DFT results

Q: What does r2SCAN+D4 give for MoSeS (space group P3̄m1)?
A: The ρ_calc is 5.89 g/cm^3 and the decomposition energy ΔEd (compound minus competing phases) is 11 meV atom⁻¹.

Q: What does DFT-LDA give for Ba2Y2Sc2HfRu2As2O8 (space group I4/mmm)?
A: The shear modulus is 89 GPa and the tensile modulus is 227 GPa.

Task: estimate the r2SCAN+rVV10 result for InNb3Te2I6 (space group P3m1).
Answer: shear modulus 12 GPa and tensile modulus 29 GPa

Q: What does r2SCAN+U give for LaNpO₄ (space group P4/mmm)?
A: The highest Γ-point phonon frequency without LO–TO splitting is 599 cm-1, the ratio of strongest-line to total infrared intensity (I_max/I_tot) is 70 %, the IIR of the most intense line is 4600 km/mol per formula unit, the total integrated infrared absorption intensity per unit volume is 79.37 km/mol per Å³ and the frequency ω of the phonon with the highest infrared intensity is 258 cm-1.

Task: estimate the HSE result for Rb₂MgHgCdTe₄ (space group I222).
Answer: computed energy band gap 2.19 eV

Q: What does r²SCAN give for the (0 0 1) face of GaAl₃P₂S₃ (space group P2₁)?
A: The surface formation energy is 0.65 J/m^2.

Q: What does r²SCAN give for Lu₂ScO₃ (space group Pmmn)?
A: The mean atomic volume is 15.9 Å³ per atom.

Q: What does HSE give for Ca₂Dy₂Ti₂TaNbO₈N₄ (space group P1) (remark: 4f levels left out)?
A: The computed minimum direct band gap is 2.72 eV.

Q: What does r2SCAN+U give for SrNiO₂ (space group Pmmn)?
A: The shear modulus is 65 GPa and the tensile modulus is 165 GPa.

Task: estimate the Boltzmann equation in PET-MAD, on a structure that the potential relaxed and DFT didn't result for NaYMg4Se6 (space group P-3m1) (temperature: 300).
Answer: MLIP-BTE ⟨κ_lat⟩ at room temperature 6.08 W/mK, MLIP-BTE lattice thermal conductivity κL in the best-conducting direction at room temperature 7.88 W/mK, lowest directional lattice thermal conductivity at room temperature from the Boltzmann transport equation with a machine-learning interatomic potential 2.49 W/mK, MLIP-based Boltzmann-transport lattice thermal conductivity anisotropy (highest/lowest direction) at room temperature 3.16, κL,avg (300 K, isotopically pure, BTE, MLIP) 6.39 W/mK and avg. phonon linewidth/frequency (300 K, BTE, ML potential) 1.20 %

Q: What does derived from Boltzmann transport at a constant relaxation time (r2SCAN's bands fitted to HSE06's, with spin-orbit coupling), and from Boltzmann transport with scattering in proportion to the density of states (r2SCAN's bands fitted to HSE06's, with spin-orbit coupling) give for GeAs₃ (space group R3̄m) (temperature: 300, bands: hse06)?
A: The thermopower of the undoped material at room temperature on which the two transport models agree is 0.0 uV/K.

Q: What does r2SCAN+U give for MnPt₃O₆ (space group Cmmm)?
A: The site magnetic moment (max.) is 4.29 μB, the magnetization is 0.00 T and the ferromagnetic stabilization energy relative to the lowest competing magnetic order is -13 meV per magnetic atom.

Q: What does r2SCAN+rVV10 give for the (1 1 2) face of Ti₂Co₂SnTe (space group I4̄2d) (treated as non-magnetic) (remark: may be polar)?
A: The surface formation energy is 2.05 J/m^2.

Task: estimate the r²SCAN result for KGaTe2 (space group I4/mcm).
Answer: net magnetization 0.00 μB per atom

Task: estimate the r²SCAN result for ZnSi7P2 (space group I-4m2) (temperature: 300, grain: 20).
Answer: lattice thermal conductivity along the most conductive direction at room temperature (BTE, r2SCAN) 48.69 W/mK, direction-averaged phonon thermal conductivity of the isotopically pure crystal at room temperature from the Boltzmann transport equation with r2SCAN 41.61 W/mK, proportion of heat-carrying phonon scattering due to four-phonon interactions in an r2SCAN BTE calculation at room temperature 6.7 %, Λ50 at room temperature (phonon BTE, r2SCAN) 244.7 nm, lattice contribution to the thermal conductivity along a at room temperature (Boltzmann transport, r2SCAN functional) 48.69 W/mK and b-axis κl at room temperature obtained by solving the BTE with the r²SCAN functional 48.69 W/mK

Task: estimate the r²SCAN result for ZrTi₄InGaC₃ (space group R3m) (spin-orbit: if heavy).
Answer: ρ(300 K) for 8 nm × 8 nm wire (r2SCAN, SOC-corrected where applicable) 20.3 micro-ohm cm

Task: estimate the r²SCAN result for ScHf₄N₄ (space group I4/m).
Answer: shear modulus 140 GPa and tensile modulus 347 GPa

Task: estimate the r2SCAN+rVV10 result for K3LiCuSiAs3 (space group P-6).
Answer: net magnetization 0.00 μB per atom

Task: estimate the Meep, on r2SCAN result for Ru₃OsGa₄Al₄ (space group P4mm) (gap: HSE06, wavelength: 365, period: 100, width: 30, height: 170) (remark: a lower bound).
Answer: polarization extinction ratio (PER) of the wire grid at 365 nm 67.3 dB

Q: What does derived from AMSET without the carriers' screening of phonons (r2SCAN's bands fitted to HSE06's, with spin-orbit coupling), and from the phonons' Boltzmann equation (r2SCAN+rVV10) give for Li₅SrMgBi₂Sb (space group R3m) (temperature: 300)?
A: The maximum n-type thermoelectric figure of merit at 600 K (κL scaled from 300 K) is 1.15.

Task: estimate the r²SCAN result for LaAg₈Sn₄ (space group I4/mcm).
Answer: shear modulus 25 GPa and tensile modulus 67 GPa

Q: What does Slack's formula on r2SCAN+U's elastic constants give for CuPdO₂ (space group Pmna)?
A: The lattice thermal conductivity estimated with the Slack equation at room temperature is 1.7 W/mK.

Q: What does r²SCAN give for KSr₂Ca₂Pt₄Zn₂P₆ (space group P3̄m1)?
A: The ρ_calc is 6.42 g/cm^3, the decomposition energy ΔEd (compound minus competing phases) is 52 meV atom⁻¹, the E_coh is 4.22 eV atom⁻¹ and the density of states at the Fermi level is 0.40 per eV per atom.

Task: estimate the r²SCAN result for Nb12CdSb3 (space group Fm-3).
Answer: mean atomic volume 18.5 Å³ per atom